DFT results

compound, space group, method, atomic volume [Å3/atom]
BaCu₂InSeS₃, Cm, MACE-MPA-0 (machine-learned potential), 24.0